First-principles data

We ran r²SCAN on NbTa3Ru4C6 in #1 and found that its N(E) within ~0.4 eV of EF is 0.370 states/eV per atom and its E_mix (ref. Ru2Ta2C3 and Ru2Nb2C3, both C2/m) is -0.507 meV/atom.
We ran r²SCAN on the neutral Vac_Al defect in Al3Pd5 in #193 (32-atom cell) and found that its N(E) within ~0.4 eV of EF is 0.365 states/eV per atom.
We ran mBEEF on the W_Sc defect (next to 3 C) in GaSc3CN in #164 (1 in 18) and found that its N(E) within ~0.4 eV of EF is 0.350 states/eV per atom.
When Mo substituting for Al in B2 RuAl in Pm-3m (1 in 16) is calculated with PBEsol+SOC, the N(E) within ~0.4 eV of EF is 0.708 states/eV per atom.
We ran GGA-PBEsol on a neutral Zn-on-Ga antisite in Zn3GaO4 in I-42m (32-atom cell) and found that its N(E) within ~0.4 eV of EF is 0.090 states/eV per atom.
We ran r²SCAN+SOC on the Mg_Sc defect in Ir3ScB2 in #191 (16.7% Mg) (remark: doubtful: the cell's symmetry or starting geometry may have kept it from a lower structure) and found that its N(E) within ~0.4 eV of EF is 0.266 states/eV per atom.
We ran LDA on GaZnBa in #62 and found that its N(E) within ~0.4 eV of EF is 0.668 states/eV per atom.
When the neutral Vac_Y defect (site 3 of 3) in HfY5N6 in #12 (36-atom cell) is calculated with OFR2, the N(E) within ~0.4 eV of EF is 0.048 states/eV per atom.
When Fe4MnGe3 in #229 is calculated with GGA-PBEsol, the N(E) within ~0.4 eV of EF is 0.605 states/eV per atom, the spin polarization P close to the Fermi level is 48.07 %, the highest spin magnetic moment among all atomic sites is 2.659 μB, the MAE per atom (> 0 for easy axis) is 0.000 meV/atom, the MCA energy density (+ easy axis, − easy plane) is 0.000 MJ/m³ and the orbital part of the moment on the most strongly magnetic element is 0.017 μB.
When the Cd_Si defect in Hf2Si (dihafnium silicide) in #140 (25% Cd) is calculated with r²SCAN, the N(E) within ~0.4 eV of EF is 0.628 states/eV per atom.
When the neutral Vac_Pt defect in Pd3PtFe4 in #65 (32-atom cell) is calculated with r²SCAN, the N(E) within ~0.4 eV of EF is 0.646 states/eV per atom, the spin polarization P close to the Fermi level is -59.58 %, the total magnetic moment per cell is 55.18 μB and the highest spin magnetic moment among all atomic sites is 3.197 μB.
We ran SOGGA11 on the Al_B defect in NiW2B2 in #71 (1 in 14) and found that its N(E) within ~0.4 eV of EF is 0.335 states/eV per atom.
When the Mg_In defect in In2AuBaGe in #107 (1 in 10) is calculated with GGA-PBEsol, the N(E) within ~0.4 eV of EF is 0.363 states/eV per atom.
When the neutral Sb_i defect in Ge2SbSe3 in #2 (36-atom cell) is calculated with LDA, the N(E) within ~0.4 eV of EF is 0.199 states/eV per atom.
When the Re_W defect in CrMo2W in #99 (1 in 8) is calculated with GGA-PBEsol, the N(E) within ~0.4 eV of EF is 0.715 states/eV per atom.
When BiSnAg4 in #216 is calculated with r²SCAN+SOC, the N(E) within ~0.4 eV of EF is 0.340 states/eV per atom.